formula, system, theory, remark, result
indium(III) phosphide, "In self-interstitial (In_{i}), total spin moment of 0 μB in the +3 charge state and 1 μB in the +2 charge state", r2SCAN meta-GGA, "such barriers missed their lab check, and real ones can be far lower", classical capture barrier from the configuration-coordinate curves (electron capture at charge +3) 0.65 eV; Marcus capture barrier (electron capture at charge +3) 0.42 eV; classical capture barrier from the configuration-coordinate curves (hole capture at charge +2) 0.05 eV; Marcus capture barrier (hole capture at charge +2) 0.06 eV
dissociation of adsorbed H2 into 2 adsorbed H on Si-terminated tetragonal WSi2(112) precovered with F at 7.2 atoms/nm², periodic surface cell of 1.24 square nanometres, harmonic transition-state theory on rev-vdW-DF2, this method missed its lab check on clean surfaces' barriers; the surface itself rearranges; may include a further rebuilding of the surface, "log10 of the forward rate constant in s⁻¹ (200 °C) 0.0; log10 of the forward rate constant in s⁻¹ (300 °C) 1.7; log10 of the forward rate constant in s⁻¹ (400 °C) 3.0; log10 of the backward rate constant in s⁻¹ (300 °C, per site at unit coverages) -0.2; log10 of the reaction probability per collision from the gas (300 °C, if the layer doesn't block it) -10.1"